H$_3$NiY in Cmcm / r2SCAN meta-GGA / ρ$_{calc}$ 5.38 g/cc / formation energy ΔE$_{cp}$ relative to the most competing phases 5 meV/atom / E$_{coh}$ per atom 3.72 eV/atom / density of states at the Fermi level 0.18 per eV per atom
MgRuSn$_4$ in I4/mcm / r2SCAN+rVV10 / bulk modulus B$_0$ 89 GPa
ScZn3 in P63/mmc / r2SCAN+rVV10 / atomic volume 15.9 Å³ per atom
AsBrS$_5$ in P1 / r2SCAN+rVV10 / ρ$_{calc}$ 2.81 g/cc / formation energy ΔE$_{cp}$ relative to the most competing phases 31 meV/atom / E$_{coh}$ per atom 2.95 eV/atom